DFT results

Al₂Lu (space group Fd3̄m), off-stoichiometric, +0.2 at.% Al
functional: PBEsol + dilute-defect thermodynamics
remark: the same calculation in r2SCAN missed its lab check on diffusion in compounds
effective activation energy at 300 °C of diffusion by the Al vacancy, formation plus migration: 2.81 eV
effective activation energy at 300 °C of diffusion by the Lu vacancy, formation plus migration: 1.90 eV
effective activation energy at 300 °C of diffusion by the Al antisite-vacancy pair, formation plus migration: 2.28 eV
effective activation energy at 300 °C of diffusion by the Lu antisite-vacancy pair, formation plus migration: 5.85 eV
effective activation energy at 300 °C of diffusion by the divacancy, formation plus migration: 3.60 eV
effective activation energy at 300 °C of diffusion by the Al interstitial, formation plus migration: 3.51 eV

RuAl (space group Pm3̄m), off-stoichiometric, +0.2 at.% Al
functional: PBEsol + dilute-defect thermodynamics
remark: the same calculation in r2SCAN missed its lab check on diffusion in compounds; uses lower magnetic states in which it wasn't relaxed
effective activation energy at 300 °C of diffusion by the Al vacancy, formation plus migration: 5.88 eV
effective activation energy at 300 °C of diffusion by the Ru vacancy, formation plus migration: 3.23 eV
effective activation energy at 300 °C of diffusion by the Al antisite-vacancy pair, formation plus migration: 3.29 eV
effective activation energy at 300 °C of diffusion by the Ru antisite-vacancy pair, formation plus migration: 7.46 eV
effective activation energy at 300 °C of diffusion by the Ru interstitial, formation plus migration: 6.17 eV

Al2Y (space group Fd-3m), 0.2 at.% excess Al
functional: PBEsol + dilute-defect thermodynamics
remark: the same calculation in r2SCAN missed its lab check on diffusion in compounds
effective activation energy at 300 °C of diffusion by the Al vacancy, formation plus migration: 3.03 eV
effective activation energy at 300 °C of diffusion by the Y vacancy, formation plus migration: 1.44 eV
effective activation energy at 300 °C of diffusion by the Al antisite-vacancy pair, formation plus migration: 2.23 eV
effective activation energy at 300 °C of diffusion by the Y antisite-vacancy pair, formation plus migration: 6.51 eV
effective activation energy at 300 °C of diffusion by the divacancy, formation plus migration: 3.56 eV
effective activation energy at 300 °C of diffusion by the Al interstitial, formation plus migration: 3.36 eV

Al₄Ca (space group I4/mmm), off-stoichiometric, +0.2 at.% Ca
functional: PBEsol + dilute-defect thermodynamics
remark: the same calculation in r2SCAN missed its lab check on diffusion in compounds
effective activation energy at 300 °C of diffusion by the Al vacancy, formation plus migration (in the basal plane): 0.24 eV
effective activation energy at 300 °C of diffusion by the Ca antisite-vacancy pair, formation plus migration (in the basal plane): 1.36 eV
effective activation energy at 300 °C of diffusion by the Al interstitial, formation plus migration (in the basal plane): 2.55 eV

PtAl2 (space group Fm-3m), 0.2 at.% excess Pt
functional: PBEsol + dilute-defect thermodynamics
remark: the same calculation in r2SCAN missed its lab check on diffusion in compounds
effective activation energy at 300 °C of diffusion by the Al vacancy, formation plus migration: 2.96 eV
effective activation energy at 300 °C of diffusion by the divacancy, formation plus migration: 4.56 eV
effective activation energy at 300 °C of diffusion by the Al interstitial, formation plus migration: 1.82 eV
effective activation energy at 300 °C of diffusion by the Pt interstitial, formation plus migration: 2.52 eV

Ni₅Al₃ (space group Cmmm), 0.2 at.% Al excess, a < b
functional: r²SCAN + dilute-defect thermodynamics
remark: this method missed its lab check on diffusion in compounds
effective activation energy at 300 °C of diffusion by the Al vacancy, formation plus migration (along c): 3.23 eV
effective activation energy at 300 °C of diffusion by the Ni vacancy, formation plus migration (along c): 2.85 eV
effective activation energy at 300 °C of diffusion by the Al antisite-vacancy pair, formation plus migration (along c): 2.87 eV
effective activation energy at 300 °C of diffusion by the Ni interstitial, formation plus migration (along c): 4.42 eV

Ru₂Al₃ (space group I4/mmm), off-stoichiometric, +0.2 at.% Ru
functional: r²SCAN + dilute-defect thermodynamics
remark: this method missed its lab check on diffusion in compounds; a lower path may exist; uses lower magnetic states in which it wasn't relaxed
effective activation energy at 300 °C of diffusion by the Al vacancy, formation plus migration (along c): 3.69 eV
effective activation energy at 300 °C of diffusion by the Ru vacancy, formation plus migration (along c): 9.82 eV
effective activation energy at 300 °C of diffusion by the Ru antisite-vacancy pair, formation plus migration (along c): 3.82 eV
effective activation energy at 300 °C of diffusion by the divacancy, formation plus migration (along c): 6.40 eV
effective activation energy at 300 °C of diffusion by the Al interstitial, formation plus migration (along c): 7.96 eV
effective activation energy at 300 °C of diffusion by the Ru interstitial, formation plus migration (along c): 5.65 eV

AuAl (space group P2₁/m), Al excess of 0.2 at.%, monoclinic cell setting with β = 92°
functional: PBEsol + dilute-defect thermodynamics
remark: the same calculation in r2SCAN missed its lab check on diffusion in compounds
effective activation energy at 300 °C of diffusion by the Al vacancy, formation plus migration (across (001)): 2.35 eV
effective activation energy at 300 °C of diffusion by the Au interstitial, formation plus migration (across (001)): 3.16 eV

Re₂Al (space group I4/mmm), off-stoichiometric, +0.2 at.% Re
functional: PBEsol + dilute-defect thermodynamics
remark: the same calculation in r2SCAN missed its lab check on diffusion in compounds
effective activation energy at 300 °C of diffusion by the Al vacancy, formation plus migration (in the basal plane): 5.18 eV
effective activation energy at 300 °C of diffusion by the Al antisite-vacancy pair, formation plus migration (in the basal plane): 7.41 eV
effective activation energy at 300 °C of diffusion by the Re antisite-vacancy pair, formation plus migration (in the basal plane): 5.12 eV

Pd2Al3 (space group P-3m1), 0.2 at.% excess Al
functional: PBEsol + dilute-defect thermodynamics
remark: the same calculation in r2SCAN missed its lab check on diffusion in compounds
effective activation energy at 300 °C of diffusion by the Al vacancy, formation plus migration (in the basal plane): 3.35 eV
effective activation energy at 300 °C of diffusion by the Pd vacancy, formation plus migration (in the basal plane): 2.60 eV
effective activation energy at 300 °C of diffusion by the Al interstitial, formation plus migration (in the basal plane): 1.09 eV
effective activation energy at 300 °C of diffusion by the Pd interstitial, formation plus migration (in the basal plane): 2.94 eV

Al₅Mo (space group R3̄c), off-stoichiometric, +0.2 at.% Mo
functional: PBEsol + dilute-defect thermodynamics
remark: the same calculation in r2SCAN missed its lab check on diffusion in compounds
effective activation energy at 300 °C of diffusion by the Al vacancy, formation plus migration (along c): 1.17 eV
effective activation energy at 300 °C of diffusion by the Al antisite-vacancy pair, formation plus migration (along c): 10.35 eV
effective activation energy at 300 °C of diffusion by the Mo antisite-vacancy pair, formation plus migration (along c): 2.65 eV